{"compound": "Cs2NaTlF6", "space_group": "Fm-3m", "system": "Au(Tl), on 1 of 4 sublattice sites", "method": "mBJ", "total spin magnetic moment of the cell [μ_B]": 2, "largest single-site spin moment (m_max) [μ_B]": 1.073}
{"compound": "TeSO4", "space_group": "Cc", "system": "Cl(O) (site 2 of 4), on 1 of 16 sublattice sites", "method": "DFT-PBEsol", "total spin magnetic moment of the cell [μ_B]": 1, "largest single-site spin moment (m_max) [μ_B]": 0.177}
{"compound": "high-pressure clinoenstatite (MgSiO3)", "space_group": "C2/c", "system": "Fe substituting for Si, 8.33% Fe", "method": "DFT (LDA)", "total spin magnetic moment of the cell [μ_B]": 4, "largest single-site spin moment (m_max) [μ_B]": 2.954}
{"compound": "In7Te10", "space_group": "R32", "system": "Mo(In) (site 1 of 3), on 1 of 14 sublattice sites", "method": "DFT-r2SCAN", "remark": "doubtful: a missing or small moment may come from starting with too little spin, or none", "total spin magnetic moment of the cell [μ_B]": 1, "largest single-site spin moment (m_max) [μ_B]": 0.931}
{"compound": "CsNiC2N2Br", "space_group": "I4/mmm", "system": "C(N)⁰, 28-atom simulation cell", "method": "DFT-PBEsol", "remark": "doubtful: the moment doesn't fit the electron count, so bands are partly filled on this k-mesh", "total spin magnetic moment of the cell [μ_B]": 2, "largest single-site spin moment (m_max) [μ_B]": 1.378}
{"compound": "ScInN2", "space_group": "C2/c", "system": "Si substituting for N (next to 3 In and 3 Sc), 1 in 16", "method": "DFT-r2SCAN", "remark": "doubtful", "total spin magnetic moment of the cell [μ_B]": 0.311, "largest single-site spin moment (m_max) [μ_B]": 0.082}
{"compound": "ScGaAlN3", "space_group": "P3m1", "system": "Ti(Sc), on 1 of 4 sublattice sites", "method": "vdW-DF-C09", "remark": "doubtful", "total spin magnetic moment of the cell [μ_B]": 0.072, "largest single-site spin moment (m_max) [μ_B]": 0.040}
{"compound": "SrFe2OSe2", "space_group": "Pmmn", "system": "P(Se), on 1 of 8 sublattice sites", "method": "DFT-HSE06", "remark": "not the ground state", "total spin magnetic moment of the cell [μ_B]": 33, "largest single-site spin moment (m_max) [μ_B]": 3.466}
{"compound": "nickel orthosilicate", "space_group": "Fd-3m", "system": "C(Ni), on 1 of 16 sublattice sites", "method": "DFT-PBEsol", "total spin magnetic moment of the cell [μ_B]": 30, "largest single-site spin moment (m_max) [μ_B]": 1.590}
{"compound": "Ba3W2O9", "space_group": "R-3c", "system": "Rh(W), on 1 of 4 sublattice sites", "method": "WC", "total spin magnetic moment of the cell [μ_B]": 3, "largest single-site spin moment (m_max) [μ_B]": 1.243}
{"compound": "Rb2MnF5", "space_group": "P4/mmm", "system": "Ti(Mn), on 1 of 4 sublattice sites", "method": "r²SCAN+rVV10", "total spin magnetic moment of the cell [μ_B]": 4.986, "largest single-site spin moment (m_max) [μ_B]": 4.178}
{"compound": "Al5PAsSb3", "space_group": "R3m", "system": "Si substituting for Al (next to 3 P and 1 Sb), 1 in 20", "method": "DFT-HSE06", "remark": "doubtful", "total spin magnetic moment of the cell [μ_B]": 0.500, "largest single-site spin moment (m_max) [μ_B]": 0.097}
{"compound": "Sr2CoNbO6", "space_group": "Fm-3m", "system": "Hf substituting for Nb, 1 in 4", "method": "r²SCAN+rVV10", "remark": "doubtful: the cells may be in different spin or electronic states, so their differences needn't come from the stated change", "total spin magnetic moment of the cell [μ_B]": 17, "largest single-site spin moment (m_max) [μ_B]": 3.195}
{"compound": "NbCoSi", "space_group": "F-43m", "system": "Ni substituting for Co, 1 in 16", "method": "AM05", "remark": "doubtful", "total spin magnetic moment of the cell [μ_B]": 0.359, "largest single-site spin moment (m_max) [μ_B]": 0.027}
{"compound": "Ba3FeO4", "space_group": "R-3c", "system": "neutral O vacancy (next to 1 Fe), 32-atom cell", "method": "MGGAC", "total spin magnetic moment of the cell [μ_B]": 14.02, "largest single-site spin moment (m_max) [μ_B]": 3.486}
{"compound": "Cd6S2Se3Te", "space_group": "P31m", "system": "V(Cd)⁰ (next to 2 S, 1 Se and 1 Te), 36-atom simulation cell", "method": "SCAN+rVV10", "remark": "doubtful: the moment doesn't fit the electron count, so bands are partly filled on this k-mesh", "total spin magnetic moment of the cell [μ_B]": 1.25, "largest single-site spin moment (m_max) [μ_B]": 0.337}
{"compound": "thortveitite (scandium disilicate)", "space_group": "C2/m", "system": "Cu(Si), Cu doping level: 25%", "method": "SOGGA", "total spin magnetic moment of the cell [μ_B]": 2.982, "largest single-site spin moment (m_max) [μ_B]": 1.035}
{"compound": "La3FeO6", "space_group": "Cmc21", "system": "N(O) (site 3 of 4), N doping level: 4.17%", "method": "DFT-PBEsol", "total spin magnetic moment of the cell [μ_B]": 19, "largest single-site spin moment (m_max) [μ_B]": 3.741}
{"compound": "triclinic CuWO4", "space_group": "P-1", "system": "Rh substituting for Cu, 1 in 4", "method": "DFT-r2SCAN", "remark": "not the ground state", "total spin magnetic moment of the cell [μ_B]": 2, "largest single-site spin moment (m_max) [μ_B]": 0.552}
{"compound": "NaMgIrH6", "space_group": "F-43m", "system": "Au(Mg), on 1 of 4 sublattice sites", "method": "DFT (LDA)", "remark": "doubtful: the smearing may have much effect on the result", "total spin magnetic moment of the cell [μ_B]": 0.002, "largest single-site spin moment (m_max) [μ_B]": 0.001}
{"compound": "elpasolite-type K2LiFeF6", "system": "O(F), on 1 of 24 sublattice sites", "method": "r²SCAN-L", "total spin magnetic moment of the cell [μ_B]": 19, "largest single-site spin moment (m_max) [μ_B]": 4.133}
{"compound": "hexagonal zinc metatitanate", "system": "Y(Ti), on 1 of 8 sublattice sites", "method": "DFT-PBEsol", "remark": "doubtful", "total spin magnetic moment of the cell [μ_B]": 0.445, "largest single-site spin moment (m_max) [μ_B]": 0.028}
{"compound": "K2YScTe4", "space_group": "P2/m", "system": "neutral Y vacancy, 32-atom cell", "method": "DFT-r2SCAN", "remark": "doubtful: the moment doesn't fit the electron count, so bands are partly filled on this k-mesh", "total spin magnetic moment of the cell [μ_B]": 2.15, "largest single-site spin moment (m_max) [μ_B]": 0.331}
{"compound": "vacancy-ordered double perovskite K2TiCl6", "space_group": "Fm-3m", "system": "Sr substituting for K, 1 in 8", "method": "MVS", "total spin magnetic moment of the cell [μ_B]": 0.982, "largest single-site spin moment (m_max) [μ_B]": 0.254}